r²SCAN on HSE06 geometries gives Se on Si's site next to a vacancy of Si in diamond cubic Si (space group Fd-3m) (charge -1, spin 1/2, about Cs symmetry, nucleus: Si with 4 Si at 2.36 Å, 4.08 Å from the atom with the most spin, mean of 2 alike) (remark: sensitive to the k-mesh; the isotropic part lacks core polarization) a ²⁹Si isotropic hyperfine coupling constant of -18.5 MHz and an anisotropic part b of the silicon-29 hyperfine interaction (where A∥ = a + 2b) of -2.11 MHz.